First-principles data

We ran r²SCAN on trigonal W5Mo (P-3m1) and found that its crystallographic density Dx is 17.72 g/cm3, its mean distance to the closest neighbouring atom is 2.740 Å, its lattice parameter a is 4.476 Å, its unit-cell edge length c is 5.483 Å and its average distance from the W site to its first coordination shell is 2.900 Å.

We ran r²SCAN on trigonal Co2AlGe2 (P-3m1) ((0001) biaxial strain, ε∥ = +2%, ε⊥ = 0) (remark: without LO-TO splitting) and found that its maximum zone-center phonon frequency (no LO-TO splitting) is 329 1/cm.

We ran GGA-PBEsol on BaLaZn4 (P6/mmm) and found that its c-axis resistivity–mean free path product is 36.99 10⁻¹⁶ Ω m².

When rhombohedral ZnB2GeO6 (R-3) is calculated with SevenNet-0 (machine-learned potential), the elastic stiffness constant C44 is 38.97 GPa, the Poisson's ratio from the Hill-averaged bulk and shear moduli is 0.304, the longitudinal sound velocity vl (polycrystalline) is 7.209 km/s, the polycrystalline transverse sound velocity is 3.825 km/s and the Debye temperature from elastic constants is 608.9 K.

We ran HSE on NbTaSi2C4 (P3m1) (-0.8% uniaxial strain along [11-20]) and found that its density of electronic states g(E) within roughly 0.2 eV on either side of the Fermi level is 0.271 states/eV per atom, its elastic strain energy is 0.842 meV per atom and its uniaxial stress σ (positive in tension) is -2.801 GPa.

When rhombohedral CdZnTe2 (R3m) is calculated with vdW-DF2, the E_f is -0.45 eV atom⁻¹.

We ran rVV10 on Ta2CdCl6 (C2/m) and found that its E_f is -1.17 eV atom⁻¹.

We ran GGA-PBEsol on TeO2 (Fdd2) (remark: doubtful) and found that its lattice parameter a is 7.669 Å, its lattice parameter b is 10.56 Å and its mean distance to the closest neighbouring atom is 1.914 Å.